## ordered PtSe0.5S0.5 [No. 123]
PBEsol results
near-Fermi-level density of states (DOS, window half-width ≈ 0.4 eV): 0.493 states/eV per atom
isotropic shear modulus μ (Hill approximation): 34.21 GPa
Young's modulus E in the Hill approximation: 95.93 GPa
ΔH_mix relative to PtS (Fm-3m) and PtSe (Fm-3m): 36.14 meV per atom
polycrystalline Poisson's ratio ν (Hill average): 0.402
longitudinal wave velocity of the polycrystalline aggregate: 4.084 km s⁻¹

## Au2 Ge2 Mg1 Sr1 [No. 12], Au-site Cu, 1 in every 8 substituted
r2SCAN+rVV10+SOC results
near-Fermi-level density of states (DOS, window half-width ≈ 0.4 eV): 0.375 states/eV per atom